Formula  Space group  System  Functional  Remark  Lowest zone-centre optic mode frequency (negative when imaginary) [1/cm]
Na2LiFeF6  P-3m1, No. 164  -  DFT (PBE)  -  -116.9
SrZrO2I2  P4mm  -  PBE+D3(BJ)  -  -33.29
Lu3Pt2CoBi3  Imm2, No. 44  -  PET-OMat-S (machine-learned potential)  -  70.15
In2AsSb  P-4m2  -  PET-OMat-S (machine-learned potential)  -  43.32
MgN2  I4/mmm  -  DFT (PBEsol)  -  186.0
TaW2  Fmmm, No. 69  +1.5% biaxial strain in the (001) plane, other dimensions held  DFT (PBE)  -  114.7
Y2Co2O3S3  P-4m2, No. 115  -  CHGNet 0.3.0 (machine-learned potential)  -  -189.0
ordered In0.8Ga0.2Sb  Imm2, No. 44  -  PET-OMAD-S (machine-learned potential)  -  33.90
ordered W0.5Mo0.5Se3  P4mm, No. 99  -  PET-MAD-S 1.6 (machine-learned potential)  doubtful: it relaxed to a cell whose proportions differ from the given one's by over 8%  -32.71
K2NaGaAs2  Ibam, No. 72  -  DFT (PBE)  -  69.48
hexagonal-diamond Ge  P63/mmc, No. 194  -  r2SCAN meta-GGA  -  57.45
Li2TaSbO6  R3  -  DFT (PBE)  -  154.6